ReS₃SeTi [P3m1, no. 156]
functional: r²SCAN+D3(BJ)
cell volume per atom: 18.8 Å^3/atom

Cl₅Cs₄Tl [I4, no. 79]
functional: SevenNet-l3i5+D3(BJ) (machine-learned potential)
cell volume per atom: 40.1 Å^3/atom